Computed values

A Zn atom (bonded to 4 O; 3.40 Å from the defect) at an O vacancy holding one H (charge +1; as H on metal; the missing O was bonded to 2 In and 1 Zn; nearest metals Zn at 2.1 Å, In at 2.1 Å, In at 2.1 Å, Ga at 3.0 Å and Zn at 3.5 Å) in a-InGaZnO4 cooled at a rate of 3 × 10¹² K/s was studied in LAK on r²SCAN geometries (remark: such values missed their lab check; a learned potential made the glass), where its C_Q (e²qQ/h) of ⁶⁷Zn equals -26.2 MHz.